Within EOM-CCSD, CsCl-type CsI in Pm-3m, cubic is found to have a F-centre mean absorption energy ⟨E_abs⟩ (EOM-CCSD) of 2.25 eV, a lowest F-center absorption energy (EOM-CCSD) of 2.25 eV and a F-centre absorption band splitting by equation-of-motion CCSD of 0.00 eV.
Within r2SCAN meta-GGA, Cr1 Nb4 O20 Si1 V2 in P-4, tetragonal is found to have a B0 of 46 GPa.
Within r2SCAN meta-GGA, Ga1 N1 Sc2 in P6_3/mmc, hexagonal is found to have a shear modulus of 82 GPa and a Young modulus of 199 GPa.
Al3 C5 Zr3 in P6_3/mmc, hexagonal was studied in r2SCAN meta-GGA, where its heat of formation equals -0.7 eV per atom.
Bi3 Ir1 O9 Sc2 in P-3, trigonal was studied in HSE06+D3, where its calculated lowest direct bandgap equals 2.62 eV, its calculated band gap in the presence of spin-orbit coupling equals 2.21 eV, its mass density equals 7.91 g/cm^3 and its formation energy ΔEcp relative to the most competing phases equals 110 meV atom⁻¹.
Within r²SCAN+rVV10, Al3 As6 In4 Li1 Te2 in P-4m2, tetragonal is found to have a volume per atom of 27 Å^3/atom.
Within r2SCAN meta-GGA, CsGaTe2 in C2/c is found to have a mass density of 4.52 g/cm^3 and an atomization energy per atom of 2.90 eV per atom.
Within r2SCAN meta-GGA, Mg1 Pd5 Te1 (001) in P4/mmm, tetragonal (remark: on (001), next to Pd) is found to have a r2SCAN activation energy for dissociation of adsorbed H2S of 0.19 eV and a H2S dissociation TS energy (r2SCAN) of -0.13 eV.
B1 O6 Sc3 in Pnma, orthorhombic was studied in HSE06 hybrid DFT, where its calculated lowest direct bandgap equals 6.30 eV.
F12 In1 K2 Na1 Zn4 in Imm2, orthorhombic was studied in HSE06 hybrid DFT, where its calculated band gap Eg equals 4.8 eV.
Within r²SCAN+U+rVV10, MnC2H3PO6·2H2O in P2_1/c, monoclinic is found to have a shear modulus of 22 GPa and a Young modulus of 56 GPa.
Within HSE06 hybrid DFT, Ca1 O8 Sr1 U2 in C2/m, monoclinic is found to have a calculated band gap Eg of 3.6 eV.
Within r2SCAN meta-GGA, tetragonal TlInSe2 is found to have a mass density of 6.87 g/cm^3, a formation energy ΔEcp relative to the most competing phases of -41 meV atom⁻¹ and an atomization energy per atom of 3.06 eV per atom. When it is measured, the density is 7.18 g/cm³ (tetragonal, single crystal, 293 K).
Within r2SCAN meta-GGA, Cs2CaI4 in I4/mmm is found to have a heat of formation of -1.8 eV per atom.
Y7Al16SbN24 in Pm was studied in r²SCANh, where its volume per atom equals 12 Å^3/atom.
Ag3 H8 I3 Si8 in P321, trigonal was studied in r2SCAN meta-GGA, where its volume per atom equals 23 Å^3/atom.